Calculated properties

AgHg2GaSe4 in I-42m, neutral Hg vacancy, 32-atom cell, from the pure elements | PET-OMAD-S (machine-learned potential) | defect formation energy: 1.62 eV